First-principles data

* CaMgNi₄ [#216]: revTPSS volume per atom 13.7 A^3/atom
* ScAg₅ [#189]: DFT-r2SCAN volume per atom 17.9 A^3/atom
* Sm₃MgMn₄Si₄ [#99]: DFT-r2SCAN volume per atom 19.5 A^3/atom
* Y3Cu4Si4 [Immm]: r2SCAN+rVV10 volume per atom 16.6 A^3/atom